transition-state theory on optB88-vdW//r2SCAN+rVV10 (no better than guessing on published processes) predicts that the initial uptake of MoCl5 with no inhibitor on bare Mo(110) versus amorphous Si3N4 with 4.3 F and 4.3 NH per nm² (gas-phase precursor at a pressure of 10 Pa) (remark: r2SCAN+rVV10 missed its lab check on sticking probabilities; first steps on ideal surfaces, not a film's selectivity; one patch of a glass that a learned potential made; the limits are for a further step that takes 1 s or no time; the slab has a lower form; this approach missed its lab check on selectivity; uptake on Mo(110) may be too high) has a lower limit of log10 of the uptake rate on Mo(110) over that on fluorinated Si3N4 (250 °C) of 0.2, a lower limit of log10 of the uptake rate on Mo(110) over that on fluorinated Si3N4 (400 °C) of 0.8, a lower limit of log10 of the uptake rate on Mo(110) over that on fluorinated Si3N4 (550 °C) of 1.4, a upper limit of log10 of the uptake rate on Mo(110) over that on fluorinated Si3N4 (250 °C) of 3.1, a upper limit of log10 of the uptake rate on Mo(110) over that on fluorinated Si3N4 (400 °C) of 3.4 and a upper limit of log10 of the uptake rate on Mo(110) over that on fluorinated Si3N4 (550 °C) of 3.5.